DFT (PBEsol) run on Ga8Pb [I4/mmm] (remark: doubtful) finished: density of electronic states g(E) within roughly 0.2 eV on either side of the Fermi level = 0.403 states/eV per atom
DFT (PBEsol) run on Sc4SnBiTe2 [P2/m] finished: density of electronic states g(E) within roughly 0.2 eV on either side of the Fermi level = 0.358 states/eV per atom
DFT-LDA run on TiMoNiRu5 [Pmm2, #25] finished: density of electronic states g(E) within roughly 0.2 eV on either side of the Fermi level = 0.851 states/eV per atom
r2SCAN meta-GGA run on Sn4HgSeTe4 [I4mm, #107], shear strain of +3% between the [110] and [001] directions finished: density of electronic states g(E) within roughly 0.2 eV on either side of the Fermi level = 0.256 states/eV per atom, E(ε) − E(0) = -2.866 meV/atom, tangential stress = 0.019 GPa
HISS+SOC run on La2Cu2AlInGa4 [Pmm2], on the lattice of La2Au2AlInGa4 finished: density of electronic states g(E) within roughly 0.2 eV on either side of the Fermi level = 0.234 states/eV per atom
HISS run on UNi2In [Fm-3m] finished: density of electronic states g(E) within roughly 0.2 eV on either side of the Fermi level = 0.749 states/eV per atom, mean carrier speed at the Fermi energy = 3.866 10⁵ m/s
r2SCAN meta-GGA run on Lu3ScHfN4 [Cm, #8], shear strain of +3% between the [010] and [100] directions finished: density of electronic states g(E) within roughly 0.2 eV on either side of the Fermi level = 0.312 states/eV per atom, E(ε) − E(0) = 4.264 meV/atom, tangential stress = 3.173 GPa
vdW-DF-cx run on Ag7Cu [P4/mmm, #123], +1% (110) biaxial strain finished: density of electronic states g(E) within roughly 0.2 eV on either side of the Fermi level = 0.281 states/eV per atom
DFT (PBEsol) run on NiCu4S5 [I-4, #82] finished: density of electronic states g(E) within roughly 0.2 eV on either side of the Fermi level = 0.809 states/eV per atom
LAK run on TaVSi [P-62m, #189] finished: density of electronic states g(E) within roughly 0.2 eV on either side of the Fermi level = 0.227 states/eV per atom, spin polarization near EF = -20.23 %, largest local spin magnetic moment μ_spin = 1.366 μ_B
AM05 run on Pb2RuTaO6 [P4/mmm, #123], +2% (110) biaxial strain finished: density of electronic states g(E) within roughly 0.2 eV on either side of the Fermi level = 0.352 states/eV per atom, spin polarization near EF = -24.09 %, largest local spin magnetic moment μ_spin = 0.577 μ_B
DFT (PBEsol) run on famatinite-type Cu3AsSe4, (110) plane strained biaxially by +1.5%, remaining dimensions unchanged finished: density of electronic states g(E) within roughly 0.2 eV on either side of the Fermi level = 0.376 states/eV per atom, E(ε) − E(0) = 3.762 meV/atom, ⟨σ∥⟩ (tension positive) = 2.296 GPa
HSE06 hybrid DFT run on YPd2Sb [P6_3/mmc, #194] finished: density of electronic states g(E) within roughly 0.2 eV on either side of the Fermi level = 0.429 states/eV per atom
TPSS run on MoSiC2 [P-4m2, #115] finished: density of electronic states g(E) within roughly 0.2 eV on either side of the Fermi level = 0.714 states/eV per atom, mean carrier speed at the Fermi energy = 3.749 10⁵ m/s
DFT (PBEsol) run on HfMgTi2Sb2 [I4mm], on the lattice of HfMgTi2Bi2 (remark: doubtful: the average over energy may be far from the value at the Fermi level itself, and can even change the other way) finished: density of electronic states g(E) within roughly 0.2 eV on either side of the Fermi level = 0.864 states/eV per atom
PBEsol+D3(BJ) run on SrAgSb [P-6m2, #187] finished: density of electronic states g(E) within roughly 0.2 eV on either side of the Fermi level = 0.160 states/eV per atom
r2SCAN+rVV10 run on ScMn2Ga4 [I4/mmm, #139] finished: density of electronic states g(E) within roughly 0.2 eV on either side of the Fermi level = 0.576 states/eV per atom, spin polarization near EF = -11.18 %, largest local spin magnetic moment μ_spin = 3.224 μ_B
OFR2 run on Ta2Al3 [Cmcm, #63], pressure: 10 GPa finished: density of electronic states g(E) within roughly 0.2 eV on either side of the Fermi level = 0.556 states/eV per atom
DFT (PBEsol) run on Sc2Hf2CoIrCu2 [P-4m2, #115], +3% (100) biaxial strain finished: density of electronic states g(E) within roughly 0.2 eV on either side of the Fermi level = 0.760 states/eV per atom, E(ε) − E(0) = 18.41 meV/atom, ⟨σ∥⟩ (tension positive) = 5.816 GPa
MS-PBEl run on WGe2 [I4/mmm], +2.4% biaxial strain in the (110) plane finished: density of electronic states g(E) within roughly 0.2 eV on either side of the Fermi level = 0.310 states/eV per atom, mean carrier speed at the Fermi energy = 4.561 10⁵ m/s
GAM run on Hf5C4P [Immm] finished: density of electronic states g(E) within roughly 0.2 eV on either side of the Fermi level = 0.164 states/eV per atom
r2SCAN meta-GGA run on Pd4CuIn5 [P3m1, #156], constrained to the Ag4CuIn5 lattice (remark: doubtful: a control may not isolate what it is meant to, or may not be quite as described) finished: density of electronic states g(E) within roughly 0.2 eV on either side of the Fermi level = 0.445 states/eV per atom
r2SCAN+rVV10 run on orthorhombic SrCuO2 finished: density of electronic states g(E) within roughly 0.2 eV on either side of the Fermi level = 0.367 states/eV per atom, spin polarization near EF = -64.57 %, largest local spin magnetic moment μ_spin = 0.564 μ_B
TM run on CoNiMn2 [P-6m2], on the lattice of CoNiPt2 finished: density of electronic states g(E) within roughly 0.2 eV on either side of the Fermi level = 0.869 states/eV per atom, spin polarization near EF = -53.24 %, largest local spin magnetic moment μ_spin = 3.576 μ_B